Simulation summary

glassy Ta–Al–Ba–O (22.5 at.% Ta, 5.7 at.% Al, 3.5 at.% Ba and 68.3 at.% O)
functional: r²SCAN+rVV10
remark: a learned potential made the glass
phonon heat capacity C_v(500 K) in the harmonic approximation: 0.376 J/(g K)
phonon heat capacity C_v(600 K) in the harmonic approximation: 0.391 J/(g K)

amorphous Ge37Ga6Te57
functional: r²SCAN+rVV10
remark: a learned potential made the glass
phonon heat capacity C_v(100 K) in the harmonic approximation: 0.189 J/(g K)
phonon heat capacity C_v(150 K) in the harmonic approximation: 0.214 J/(g K)
phonon heat capacity C_v(200 K) in the harmonic approximation: 0.225 J/(g K)
phonon heat capacity C_v(250 K) in the harmonic approximation: 0.230 J/(g K)
phonon heat capacity C_v(300 K) in the harmonic approximation: 0.233 J/(g K)
phonon heat capacity C_v(400 K) in the harmonic approximation: 0.236 J/(g K)